Simulation summary

According to r2SCAN, BaCaCuS3 (C2/m) has a D(EF) of 0.49 per eV per atom. At the r²SCAN+rVV10 shifted to the HSE06 gap level, K4La3PrS8 (R-3m, #166) (remark: 4f levels left out) shows a direct absorption onset at α = 1 μm⁻¹ of 3.65 eV, a calculated E_onset − Eg of 0.27 eV, a direct absorption onset at α = 10 μm⁻¹ of 3.78 eV, a direct optical absorption coefficient α at λ = 589 nm of 0.00 per μm and an ideal solar conversion efficiency of a 0.5 micron thick PV cell without phonon-assisted absorption of 0.8 %. According to r²SCAN+rVV10, Cd4Te3Se (R3m, #160) has a B/G ratio of 3.27, a longitudinal speed of sound of 3.32 km s⁻¹, a S-wave velocity VS of 1.55 km s⁻¹, an average sound speed v_avg of 1.74 km s⁻¹, a Debye temperature of 162 K and a κL,min of 0.35 W/(m·K). According to r2SCAN, Sc2AuC (P63/mmc, #194) has a total magnetic moment per atom of 0.00 μB/atom. At the r2SCAN level, EuAuGe (Imm2, #44) shows an unscreened Drude plasma frequency ħω_p of 2.66 eV, a minimum unscreened ħω_p over polarizations of 2.46 eV, an energy of the lowest plasmon mode of 13.27 eV, an absorptance averaged over the solar spectrum in the opaque limit of 51 %, a T_vis of a 10 nm film of 24 % and a spectral extent of optical hyperbolicity of 0.00 eV. According to r2SCAN, TaNb2W (P4/mmm, #123) has a D(EF) of 1.07 per eV per atom. According to r2SCAN, Rb2NiPu3O12 (R-3m, #166) has a mh (∥ ab) of 1.9 mₑ and a hole effective mass along c of 3.9 mₑ. According to r2SCAN, RaAl2Si2O8 (P-3, #147) has an E(VB) − E(VB−1) of 0.00 eV.